Simulation summary

## free pair of neutral beryllium and strontium atoms, lowest state found, referenced to the free atoms
scalar-relativistic CCSD(T) results
remark: not checked against measurements
two-body interaction energy at 0.8 Å separation: 96.13 eV
two-body interaction energy at 0.9 Å separation: 64.77 eV
two-body interaction energy at 1 Å separation: 43.84 eV
two-body interaction energy at 1.1 Å separation: 29.98 eV
two-body interaction energy at 2.2 Å separation: 2.132 eV
two-body interaction energy at 2.4 Å separation: 1.383 eV

## free pair of neutral germanium and lead atoms, lowest state found, referenced to the free atoms
scalar-relativistic CCSD(T) results
remark: not checked against measurements; lacks spin-orbit coupling, which matters here
two-body interaction energy at 1.1 Å separation: 136.4 eV
two-body interaction energy at 1.2 Å separation: 85.76 eV
two-body interaction energy at 1.3 Å separation: 54.38 eV
two-body interaction energy at 1.4 Å separation: 34.52 eV
two-body interaction energy at 1.5 Å separation: 21.72 eV
two-body interaction energy at 1.6 Å separation: 13.37 eV

## an isolated pair of neutral Ti and Rh atoms, lowest electronic state found, relative to the separate atoms
scalar-relativistic CCSD(T) results
remark: not checked against measurements; less sure, as one determinant describes the pair poorly
two-body interaction energy at 1.4 Å separation: 8.510 eV
two-body interaction energy at 1.6 Å separation: -1.046 eV
two-body interaction energy at 1.8 Å separation: -3.653 eV

## an isolated pair of neutral Hf and Au atoms, lowest electronic state found, relative to the separate atoms
scalar-relativistic MP2 results
remark: not checked against measurements; lacks spin-orbit coupling, which matters here
two-body interaction energy at 1.1 Å separation: 181.9 eV
two-body interaction energy at 1.2 Å separation: 113.2 eV
two-body interaction energy at 1.3 Å separation: 70.83 eV
two-body interaction energy at 1.4 Å separation: 44.19 eV
two-body interaction energy at 1.6 Å separation: 16.40 eV
two-body interaction energy at 1.8 Å separation: 4.469 eV

## free pair of neutral chlorine and cobalt atoms, lowest state found, referenced to the free atoms
scalar-relativistic r2SCAN results
remark: not checked against measurements
two-body interaction energy at 0.2 Å separation: 8740.6 eV
two-body interaction energy at 0.25 Å separation: 5468.6 eV
two-body interaction energy at 0.3 Å separation: 3571.2 eV
two-body interaction energy at 0.35 Å separation: 2399.6 eV
two-body interaction energy at 0.4 Å separation: 1661.3 eV
two-body interaction energy at 0.45 Å separation: 1190.2 eV

## free pair of neutral manganese and tin atoms, lowest state found, referenced to the free atoms
scalar-relativistic ωB97M-V results
remark: not checked against measurements
two-body interaction energy at 2.2 Å separation: -0.130 eV
two-body interaction energy at 2.4 Å separation: -0.793 eV

## free pair of neutral boron and xenon atoms, lowest state found, referenced to the free atoms
scalar-relativistic Hartree-Fock results
remark: not checked against measurements
two-body interaction energy at 1.6 Å separation: 7.365 eV
two-body interaction energy at 1.8 Å separation: 4.023 eV
two-body interaction energy at 2 Å separation: 2.634 eV
two-body interaction energy at 2.2 Å separation: 1.633 eV
two-body interaction energy at 2.4 Å separation: 1.025 eV
two-body interaction energy at 2.6 Å separation: 0.638 eV

## an isolated pair of neutral Mo and Bi atoms, lowest electronic state found, relative to the separate atoms
scalar-relativistic CCSD(T) results
remark: not checked against measurements; lacks spin-orbit coupling, which matters here
two-body interaction energy at 2 Å separation: 3.181 eV
two-body interaction energy at 2.2 Å separation: -0.149 eV
two-body interaction energy at 2.4 Å separation: -1.338 eV

## free pair of neutral manganese and copper atoms, lowest state found, referenced to the free atoms
scalar-relativistic PBE0 results
remark: not checked against measurements
two-body interaction energy at 0.6 Å separation: 606.2 eV
two-body interaction energy at 0.7 Å separation: 339.7 eV
two-body interaction energy at 0.8 Å separation: 201.8 eV
two-body interaction energy at 0.9 Å separation: 123.3 eV
two-body interaction energy at 1 Å separation: 76.55 eV
two-body interaction energy at 1.1 Å separation: 48.32 eV

## free pair of neutral germanium and rhodium atoms, lowest state found, referenced to the free atoms
scalar-relativistic MP2 results
remark: not checked against measurements
two-body interaction energy at 0.9 Å separation: 247.6 eV
two-body interaction energy at 1 Å separation: 156.0 eV
two-body interaction energy at 1.1 Å separation: 96.02 eV
two-body interaction energy at 1.2 Å separation: 57.60 eV
two-body interaction energy at 1.3 Å separation: 33.50 eV
two-body interaction energy at 1.4 Å separation: 18.36 eV

## free pair of neutral zinc and palladium atoms, lowest state found, referenced to the free atoms
scalar-relativistic Hartree-Fock results
remark: not checked against measurements
two-body interaction energy at 2.2 Å separation: 0.030 eV

## homonuclear pair of neutral gallium atoms in isolation, lowest state found, referenced to the free atoms
scalar-relativistic Hartree-Fock results
remark: not checked against measurements
two-body interaction energy at 0.6 Å separation: 839.7 eV
two-body interaction energy at 0.7 Å separation: 485.6 eV
two-body interaction energy at 0.8 Å separation: 294.9 eV
two-body interaction energy at 0.9 Å separation: 173.6 eV
two-body interaction energy at 1 Å separation: 103.6 eV
two-body interaction energy at 1.1 Å separation: 64.26 eV

## free pair of neutral chromium and lutetium atoms, lowest state found, referenced to the free atoms
scalar-relativistic CCSD(T) results
remark: not checked against measurements
two-body interaction energy at 0.8 Å separation: 354.2 eV
two-body interaction energy at 0.9 Å separation: 203.5 eV
two-body interaction energy at 1 Å separation: 120.6 eV
two-body interaction energy at 1.1 Å separation: 73.36 eV
two-body interaction energy at 1.2 Å separation: 45.26 eV
two-body interaction energy at 1.3 Å separation: 27.66 eV

## free pair of neutral tin and cesium atoms, lowest state found, referenced to the free atoms
scalar-relativistic MP2 results
remark: not checked against measurements
two-body interaction energy at 2.8 Å separation: -0.551 eV
two-body interaction energy at 3 Å separation: -1.136 eV

## an isolated pair of neutral Ag and Lu atoms, lowest electronic state found, relative to the separate atoms
scalar-relativistic LDA results
remark: not checked against measurements
two-body interaction energy at 0.9 Å separation: 376.8 eV
two-body interaction energy at 1 Å separation: 228.4 eV
two-body interaction energy at 1.1 Å separation: 141.8 eV
two-body interaction energy at 1.2 Å separation: 89.46 eV
two-body interaction energy at 1.3 Å separation: 56.80 eV
two-body interaction energy at 1.4 Å separation: 35.82 eV

## an isolated pair of neutral Be and W atoms, lowest electronic state found, relative to the separate atoms
scalar-relativistic CCSD(T) results
remark: not checked against measurements; lacks spin-orbit coupling, which matters here
two-body interaction energy at 2.2 Å separation: -1.119 eV

## free pair of neutral rubidium and tin atoms, lowest state found, referenced to the free atoms
scalar-relativistic MP2 results
remark: not checked against measurements
two-body interaction energy at 0.4 Å separation: 5232.2 eV
two-body interaction energy at 0.45 Å separation: 3695.6 eV
two-body interaction energy at 0.5 Å separation: 2698.4 eV
two-body interaction energy at 0.6 Å separation: 1553.8 eV
two-body interaction energy at 0.7 Å separation: 941.3 eV
two-body interaction energy at 0.8 Å separation: 571.9 eV

## free pair of neutral iron and palladium atoms, lowest state found, referenced to the free atoms
scalar-relativistic CCSD(T) results
remark: not checked against measurements
two-body interaction energy at 1.4 Å separation: 17.59 eV
two-body interaction energy at 1.8 Å separation: 0.507 eV
two-body interaction energy at 2 Å separation: -1.288 eV

## free pair of neutral strontium and tin atoms, lowest state found, referenced to the free atoms
scalar-relativistic r2SCAN results
remark: not checked against measurements
two-body interaction energy at 0.3 Å separation: 11158.7 eV
two-body interaction energy at 0.35 Å separation: 7650.5 eV
two-body interaction energy at 0.4 Å separation: 5321.5 eV
two-body interaction energy at 0.45 Å separation: 3769.2 eV
two-body interaction energy at 0.5 Å separation: 2761.1 eV
two-body interaction energy at 0.6 Å separation: 1594.7 eV

## free pair of neutral gallium and tellurium atoms, lowest state found, referenced to the free atoms
scalar-relativistic r2SCAN results
remark: not checked against measurements
two-body interaction energy at 1.4 Å separation: 28.50 eV
two-body interaction energy at 1.5 Å separation: 17.76 eV
two-body interaction energy at 1.6 Å separation: 10.51 eV
two-body interaction energy at 1.8 Å separation: 2.282 eV
two-body interaction energy at 2 Å separation: -1.318 eV
two-body interaction energy at 2.2 Å separation: -2.659 eV

## free pair of neutral silicon and tin atoms, lowest state found, referenced to the free atoms
scalar-relativistic CCSD(T) results
remark: not checked against measurements
two-body interaction energy at 0.25 Å separation: 7541.9 eV
two-body interaction energy at 0.3 Å separation: 5024.4 eV
two-body interaction energy at 0.35 Å separation: 3494.4 eV
two-body interaction energy at 0.4 Å separation: 2460.4 eV
two-body interaction energy at 0.5 Å separation: 1310.7 eV
two-body interaction energy at 0.6 Å separation: 768.2 eV

## free pair of neutral nitrogen and thallium atoms, lowest state found, referenced to the free atoms
scalar-relativistic LDA results
remark: not checked against measurements; lacks spin-orbit coupling, which matters here
two-body interaction energy at 0.8 Å separation: 168.6 eV
two-body interaction energy at 0.9 Å separation: 101.9 eV
two-body interaction energy at 1 Å separation: 61.88 eV
two-body interaction energy at 1.1 Å separation: 37.10 eV
two-body interaction energy at 1.2 Å separation: 21.58 eV
two-body interaction energy at 1.3 Å separation: 11.89 eV

## free pair of neutral calcium and strontium atoms, lowest state found, referenced to the free atoms
scalar-relativistic Hartree-Fock results
remark: not checked against measurements
two-body interaction energy at 3.25 Å separation: 0.728 eV
two-body interaction energy at 3.5 Å separation: 0.502 eV
two-body interaction energy at 3.75 Å separation: 0.302 eV
two-body interaction energy at 4 Å separation: 0.130 eV

## free pair of neutral sulfur and niobium atoms, lowest state found, referenced to the free atoms
scalar-relativistic ωB97M-V results
remark: not checked against measurements
two-body interaction energy at 0.5 Å separation: 1226.8 eV
two-body interaction energy at 0.6 Å separation: 702.5 eV
two-body interaction energy at 0.7 Å separation: 435.2 eV
two-body interaction energy at 0.8 Å separation: 278.6 eV
two-body interaction energy at 0.9 Å separation: 178.2 eV
two-body interaction energy at 1 Å separation: 112.9 eV